With PBE, we obtain for a neutral tantalum vacancy (site 1 of 3) in NbTa3Si4C8 in P3m1, trigonal (supercell of 48 atoms) a density of states N(E) averaged over approximately EF ± 0.4 eV of 0.263 states/eV per atom.
Calculations on τ-boride Co21Zr2B6 with PBE yield a density of states N(E) averaged over approximately EF ± 0.4 eV of 1.077 states/eV per atom, a spin polarization near the Fermi level of -46.25 % and a maximum site-projected spin moment of 1.619 μB.